Computed values

Calculations on Pm-3m ThTe(111) on Fm-3m HfO2(111) with r²SCAN+rVV10 with HSE06 band edges (remark: this method failed a lab check: a barrier's change between two metals on one substrate) yield an n-type Schottky barrier of 0.389 eV and a p-type Schottky barrier of 5.04 eV. Calculations on the face-centered cubic Ag(111)/cubic CaO(100) interface with r²SCAN+rVV10 (remark: this method failed a lab check: work of separation) yield an ideal work of separation (W$_{sep}$) of 0.737 J/m2. With r²SCAN+rVV10, we obtain for the bcc Mo(110)/hexagonal Tm(0001) interface an ideal work of separation (W$_{sep}$) of 3.72 J/m2, a closest atomic contact across the interface of 2.79 Å and a Φ(Mo) − Φ(Tm) of 1.31 eV. Calculations on MoSi (P213) with r²SCAN yield a net magnetic moment μ of 0.00 Bohr magnetons per atom. With r²SCAN+rVV10, we obtain for Im-3m Cr(110) on P63/mmc MoSe2(0001) (remark: this method failed a lab check: work of separation) an ideal work of separation (W$_{sep}$) of 1.44 J/m2. Calculations on Pnma Ni2Si(101) on R-3m Bi2Te2Se(0001) with r²SCAN+rVV10 yield a closest atomic contact across the interface of 2.41 Å and an interface dipole of 0.541 eV. With r²SCAN+rVV10, we obtain for Fd-3m HfMo2(110) on R-3m NaInSe2(01-12) a closest atomic contact across the interface of 2.58 Å and an interface dipole of -0.523 eV. Calculations on La$_2$SnSe (R$\bar{3}$m, rhombohedral) with r²SCAN+rVV10 yield a B$_0$ of 56 GPa. Calculations on the RuAl(110)/rock salt-structured SrO(001) interface with r²SCAN+rVV10 yield a metal–substrate distance of 2.39 Å. With r²SCAN+rVV10, we obtain for P4/mmm Ba2Nb5O9(001) on Cmcm FeAl6(100) an ideal work of separation (W$_{sep}$) of 1.74 J/m2, a closest atomic contact across the interface of 1.85 Å and a Φ(Ba$_2$Nb$_5$O$_9$) − Φ(FeAl$_6$) of -0.573 eV. With r²SCAN+rVV10, we obtain for the rhombohedral Ba$_3$W$_2$O$_9$(01$\bar{1}$2)/tetragonal CuGaS$_2$(110) interface an ideal work of separation (W$_{sep}$) of 0.686 J/m2, a closest atomic contact across the interface of 1.89 Å and an interface dipole of -1.65 eV. Calculations on the cubic LaMg$_2$(111)/hexagonal V$_2$AlC(0001) interface with r²SCAN+rVV10 yield an ideal work of separation (W$_{sep}$) of 2.83 J/m2, a closest atomic contact across the interface of 2.39 Å and a Φ(LaMg$_2$) − Φ(V$_2$AlC) of -1.78 eV. With r²SCAN+rVV10 with HSE06 band edges, we obtain for cubic GaAs(110) grown on hexagonal MoS$_2$(0001) a valence band offset ΔE$_v$ (positive if lower in MoS$_2$) of 0.470 eV and a conduction band offset ΔE$_c$ (positive if lower in MoS$_2$) of 0.330 eV. Calculations on the cubic GaSb(111)B/hexagonal CdS(0001)A interface with r²SCAN+rVV10 yield an ideal work of separation (W$_{sep}$) of 1.67 J/m2, a closest atomic contact across the interface of 2.48 Å and an interface dipole of 0.322 eV. Calculations on hexagonal CuI(10$\bar{1}$0) covered by orthorhombic AuSn$_4$(110) with r²SCAN+rVV10 with HSE06 band edges (remark: this method failed a lab check: a barrier's change between two metals on one substrate) yield an n-type Schottky barrier of 1.83 eV and a p-type Schottky barrier of 0.766 eV. Calculations on the orthorhombic ZrSi(111)/rhombohedral RbSmSe$_2$(10$\bar{1}$4) interface with r²SCAN+rVV10 (remark: this method failed a lab check: work of separation) yield an ideal work of separation (W$_{sep}$) of 0.955 J/m2.